DFT results

r²SCAN predicts that the (001) surface of FePt2Ni6 (C2/m) (7.2 Å film) has a γ$_{surf}$ of 2.3 J m-2.

PET-OMat-S (machine-learned potential) predicts that a (110)-oriented surface of CrWNb₂C₂ (No. 99) (film thickness 6.7 Å) has a γ$_{surf}$ of 2.0 J m-2.

EAM (force field) gives intermetallic Ag$_3$Cu$_4$ (100) (I4/mmm) (t$_{film}$ = 5.7 Å) a γ$_{surf}$ of 1.2 J m-2.

HSE06 predicts that the (110) surface of Pd3CuZn (Cmcm) (7.9 Å film) (remark: doubtful: it includes the strain energy of another functional's geometry) has a γ$_{surf}$ of 1.5 J m-2.

r²SCAN predicts that intermetallic Mg$_4$AgGa$_5$ (101) (P4/mmm) (t$_{film}$ = 6.0 Å) (remark: doubtful: the cells may differ in a second way, such as a distortion that only some of them made, so their differences needn't come from the stated change) has a γ$_{surf}$ of 0.7 J m-2.

r²SCAN predicts that intermetallic Sr$_4$Mg$_3$Ag (110) (P4/mmm) (t$_{film}$ = 5.7 Å) has a γ$_{surf}$ of 0.5 J m-2.

r²SCAN gives a (100) slab of mercury zinc telluride (Hg$_2$ZnTe$_3$) (I$\bar{4}$m2) (t$_{film}$ = 6.7 Å) a γ$_{surf}$ of 0.2 J m-2.

MACE-MPA-0 (machine-learned potential) predicts that a (010) slab of titanium selenide (Ti$_3$Se) (Cmcm) (t$_{film}$ = 9.4 Å) has a γ$_{surf}$ of 1.5 J m-2.

r2SCAN+D3(BJ) gives a (001) slab of calcium diselenite (CaSe$_2$O$_5$) (C2/c) (t$_{film}$ = 8.0 Å) a γ$_{surf}$ of 0.4 J m-2.

HSE06 gives intermetallic Ti$_2$MoAu (110) (Fm$\bar{3}$m) (t$_{film}$ = 11.1 Å) (remark: doubtful: it includes the strain energy of another functional's geometry) a γ$_{surf}$ of 2.1 J m-2.

r²SCAN gives In$_2$AlNAs$_2$ (11$\bar{2}$0) (P3m1) (t$_{film}$ = 7.9 Å) a γ$_{surf}$ of 0.5 J m-2.

vdW-DF-cx gives rutile chromium dioxide (100) (P4$_2$/mnm) (t$_{film}$ = 8.8 Å) a γ$_{surf}$ of 1.4 J m-2.